Computed values

When Na4SeSO8 (F222) (-3.6% [100] uniaxial strain) is calculated with r2SCAN+D3(BJ), the calculated energy band gap is 4.80 eV.
When Ni3CoFe2B6 (Amm2) is calculated with SevenNet-0 (machine-learned potential), the heat of formation is -0.32 eV/atom.
We ran PET-OMat-S (machine-learned potential) on InAg (P4/mmm) ((100) in-plane biaxial strain of +1%, no out-of-plane cell relaxation) (remark: without LO-TO splitting) and found that its highest-frequency Γ mode without LO–TO splitting is 112 cm-1.
When wurtzite CdS (P63mc) is calculated with DFT-PBEsol, the electron effective mass is 0.11 m_0. In the lab, it shows an electron mass of 0.21 m_e (hexagonal).
When W3Ta2CN4 (P-6m2) is calculated with PET-OMat-S (machine-learned potential), the modulus of rigidity (Hill average) is 146.7 GPa, the modulus of elasticity (Hill average) is 384.1 GPa, the C11 is 579.6 GPa, the C12 is 188.1 GPa, the C13 is 222.2 GPa and the C33 is 596.0 GPa.
When Al3As2Sb (I-4m2) is calculated with DFT-PBE (remark: doubtful), the electron effective mass is 0.14 m_0.
When NbHfO4 (P-4m2) is calculated with DFT-PBEsol, the heat of formation is -3.04 eV/atom.
We ran DFT-PBEsol on Sn4GeSiO8 (P3m1) (remark: doubtful) and found that its electron effective mass is 0.84 m_0.